DFT results

Within r²SCAN+rVV10, the Y5CS5 (100) surface (space group C2/m, monoclinic) (17.2 Å film) is found to have a density of states within about 0.2 eV of the Fermi level of 0.243 states/eV per atom.
Within r²SCAN, the Rb (001) surface (space group I4/mmm, tetragonal) (5.3 Å film) (remark: doubtful) is found to have a density of states within about 0.2 eV of the Fermi level of 1.146 states/eV per atom.
Sc3BiTe2 (space group Immm) was studied in HSE12s, where its density of states within about 0.2 eV of the Fermi level equals 0.513 states/eV per atom.
Within PBEsol+D3(BJ), Zn4Cu2Mg (space group I4/mmm, tetragonal) is found to have a density of states within about 0.2 eV of the Fermi level of 0.306 states/eV per atom.
The (010) surface of SrRh2Bi2 (space group P21/m) (4.7 Å film) was studied in r²SCAN, where its density of states within about 0.2 eV of the Fermi level equals 0.576 states/eV per atom.
Bi2AuCa (space group P4/nmm, tetragonal) was studied in r²SCAN-L, where its density of states within about 0.2 eV of the Fermi level equals 0.528 states/eV per atom.
Within rev-vdW-DF2, the (10-10) surface of Ti3Nb3GeSi2 (space group P-62m) (17.7 Å film) is found to have a density of states within about 0.2 eV of the Fermi level of 0.729 states/eV per atom.
A (110)-cut slab of GaZnScCa (about 7 Å thick, with La for the outermost Ca) was studied in GGA-PBEsol, where its density of states within about 0.2 eV of the Fermi level equals 0.863 states/eV per atom.
Within SOGGA, the V3Ti5C2N2 (010) surface (space group Cm, monoclinic) (3.4 Å film) is found to have a density of states within about 0.2 eV of the Fermi level of 0.982 states/eV per atom.
A (100)-cut slab of IrZrSi (about 13 Å thick, with Pb for the outermost Si) was studied in MS-B86bl, where its density of states within about 0.2 eV of the Fermi level equals 0.722 states/eV per atom.
Within LDA, the Al7Ag4 (100) surface (space group C2/m, monoclinic) (9.1 Å film) is found to have a density of states within about 0.2 eV of the Fermi level of 0.315 states/eV per atom.
CoIr (space group Pnma, orthorhombic) was studied in HSE06, where its density of states within about 0.2 eV of the Fermi level equals 0.429 states/eV per atom, its spin polarisation near the Fermi level equals -30.71 % and its largest spin moment on one atom equals 2.252 μB.
the Pd2RhV2 (110) surface (space group I4/mmm, tetragonal) (7.6 Å film) was studied in LDA, where its density of states within about 0.2 eV of the Fermi level equals 1.228 states/eV per atom.
Cr3Si4 (space group I4/mmm, tetragonal) was studied in r²SCAN+SOC, where its density of states within about 0.2 eV of the Fermi level equals 0.366 states/eV per atom.
Within r²SCAN, the Cu2Pd3 (001) surface (space group P4/mmm, tetragonal) (9.0 Å film) (remark: doubtful) is found to have a density of states within about 0.2 eV of the Fermi level of 0.941 states/eV per atom.
Within HSE12s+SOC, a (110) film of La3AuZn2 (about 8 Å thick, with Ag for the outermost Au) is found to have a density of states within about 0.2 eV of the Fermi level of 0.923 states/eV per atom.
Within r²SCAN+SOC, the PdMg3 (11-20) surface (space group P63/mmc, hexagonal) (6.9 Å film) is found to have a density of states within about 0.2 eV of the Fermi level of 0.450 states/eV per atom.
Within LDA, TlCuF3 (space group I4/mcm) is found to have a density of states within about 0.2 eV of the Fermi level of 0.250 states/eV per atom.
Within HSE06, the Ga3PtSc2YGe2 (010) surface (space group Amm2, orthorhombic) (17.8 Å film) is found to have a density of states within about 0.2 eV of the Fermi level of 0.250 states/eV per atom.
Within r²SCAN+SOC, In3Sr2Ba (space group P4/mmm, tetragonal) is found to have a density of states within about 0.2 eV of the Fermi level of 0.612 states/eV per atom.
Within r²SCAN+D3(BJ), YCa4Se5 (space group I4/mmm, tetragonal) is found to have a density of states within about 0.2 eV of the Fermi level of 0.166 states/eV per atom.
The (11-20) surface of Rh2Zn4GeSi (space group P-6m2) (6.1 Å film) was studied in HSE06 (remark: doubtful: the cells may differ in a second way, such as a distortion that only some of them made, so their differences needn't come from the stated change), where its density of states within about 0.2 eV of the Fermi level equals 0.353 states/eV per atom.
Within LDA, the Ni4PdFe (110) surface (space group C2/m, monoclinic) (9.6 Å film) is found to have a density of states within about 0.2 eV of the Fermi level of 1.212 states/eV per atom, a spin polarisation near the Fermi level of -70.75 % and a largest spin moment on one atom of 2.939 μB.
Within LDA, the (11-20) surface of RbMnVCl6 (space group P312) (12.6 Å film) is found to have a density of states within about 0.2 eV of the Fermi level of 0.598 states/eV per atom, a spin polarisation near the Fermi level of 100 % and a largest spin moment on one atom of 4.320 μB.
The (010) surface of Y6P5As (space group C2/m) (17.9 Å film) was studied in r²SCAN, where its density of states within about 0.2 eV of the Fermi level equals 0.139 states/eV per atom.
Within optB86b-vdW, InPd2Y2 (space group P4/mbm, tetragonal) (remark: doubtful) is found to have a density of states within about 0.2 eV of the Fermi level of 0.494 states/eV per atom.
the Ni4La2P3 (100) surface (space group I-4m2, tetragonal) (5.9 Å film) was studied in HSE06, where its density of states within about 0.2 eV of the Fermi level equals 0.433 states/eV per atom.
Within SG4, the (311) surface of Ti3Sb (space group Pm-3m) (12.4 Å film) is found to have a density of states within about 0.2 eV of the Fermi level of 1.278 states/eV per atom.
Within GGA-PBEsol, In3AuCo (space group P3m1, trigonal) is found to have a density of states within about 0.2 eV of the Fermi level of 0.330 states/eV per atom, a shear modulus (Hill average) of 41.84 GPa, a Young's modulus (Hill average) of 110.8 GPa, an elastic constant C11 of 150.7 GPa, an elastic constant C12 of 83.82 GPa and an elastic constant C13 of 71.02 GPa.
the In4IrCa (001) surface (space group Pmma, orthorhombic) (22.3 Å film) was studied in GGA-PBEsol, where its density of states within about 0.2 eV of the Fermi level equals 0.399 states/eV per atom.
Within MS1, the MoTiN (100) surface (space group P4/nmm, tetragonal) (7.6 Å film) is found to have a density of states within about 0.2 eV of the Fermi level of 0.653 states/eV per atom.
Within LDA, SnGeTe2 (space group R3m, rhombohedral) is found to have a density of states within about 0.2 eV of the Fermi level of 0.100 states/eV per atom.